Computed values

Within PBE0, the W_Hf–O_i center in baddeleyite-type HfO2 (remark: W_Hf–O_i(-2) is lower with its parts further apart) is found to have a (2-/-) thermodynamic transition level above the valence band edge of 4.80 eV.

The Si_Sc–V_Sc center in cubic Sc2O3 (Ia-3, #206) was studied in PBE0 (remark: the host may rearrange around Si_Sc–v_Sc(+1)), where its (2-/+) thermodynamic transition level above the valence band edge equals 2.18 eV.

V_Br in TbBi2O4Br (P4/mmm, #123) was studied in DD-RSH-CAM (remark: 4f levels left out), where its (0/+) thermodynamic transition level above the valence band edge equals 2.84 eV and its (0/+) thermodynamic transition level below the conduction band edge equals 0.00 eV.

Within r2SCAN with HSE06 band edges, H_i in Bi25GaO39 (P1, #1) is found to have a (-/+) thermodynamic transition level above the valence band edge of 2.68 eV and a (-/+) thermodynamic transition level below the conduction band edge of 0.74 eV.